| crystal | symmetry | theory | remark | mixing energy relative to Mg3SnSSe3 and Mg3SnSTe3 in the Cm structure [meV per atom] |
|---|---|---|---|---|
| Mg3SnSTeSe2 | Cm | LDA (VWN) | doubtful: it includes the strain energy of another functional's geometry | 14.08 |